DFT results

Compound & Space group & Theory & Volume per atom [Å³ per atom] \\
\hline
Hg5Ni2Dy4 & P2/m, no. 10 & r2SCAN+rVV10 & 21.9 \\